formula; symmetry; theory; result
rhombohedral BaPt2CuZn4; R-3m; r²SCAN; maximum ρλ over the transport axes 29.5 ×10⁻¹⁶ Ω m²
tetragonal SrLaCo2Si2; P4mm; r²SCAN; maximum ρλ over the transport axes 36.8 ×10⁻¹⁶ Ω m²
orthorhombic LiMnH3; Pmmn; r²SCAN; "maximum ρλ over the transport axes 132 ×10⁻¹⁶ Ω m²; degree of spin polarization of the current 4 %"
rhombohedral FrAmS2; R-3m; r²SCAN+rVV10; "maximum ρλ over the transport axes 362 ×10⁻¹⁶ Ω m²; degree of spin polarization of the current 100 %"
hexagonal BaCuAs; P63/mmc; r²SCAN+rVV10; maximum ρλ over the transport axes 357 ×10⁻¹⁶ Ω m²
orthorhombic ZrZnGa; Pnma; r²SCAN; maximum ρλ over the transport axes 32.2 ×10⁻¹⁶ Ω m²
orthorhombic SrPd2Ga3; Cmcm; r²SCAN; maximum ρλ over the transport axes 20.2 ×10⁻¹⁶ Ω m²
tetragonal VZnAl2; P4/mmm; r²SCAN; maximum ρλ over the transport axes 22.8 ×10⁻¹⁶ Ω m²
CaMn4Se8; R-3m; r²SCAN; "maximum ρλ over the transport axes 68.6 ×10⁻¹⁶ Ω m²; degree of spin polarization of the current 100 %"
tetragonal Fe5ZnAl2; I4/mmm; r²SCAN; "maximum ρλ over the transport axes 10.9 ×10⁻¹⁶ Ω m²; degree of spin polarization of the current 56 %"
orthorhombic Mg3Zn3Al8; Immm; r²SCAN; maximum ρλ over the transport axes 14.9 ×10⁻¹⁶ Ω m²
orthorhombic NbW2; Fmmm; r²SCAN; maximum ρλ over the transport axes 9.97 ×10⁻¹⁶ Ω m²
monoclinic NiRh2Sn6; P21/c; r²SCAN; maximum ρλ over the transport axes 32.8 ×10⁻¹⁶ Ω m²
monoclinic Ag2PoSe3; C2/c; r²SCAN+rVV10; maximum ρλ over the transport axes 213 ×10⁻¹⁶ Ω m²
monoclinic Y8CuAg2; Cm; r²SCAN; "maximum ρλ over the transport axes 55.2 ×10⁻¹⁶ Ω m²; degree of spin polarization of the current 3 %"
orthorhombic Zr2Pd5Pt; Pbam; r²SCAN; maximum ρλ over the transport axes 44.0 ×10⁻¹⁶ Ω m²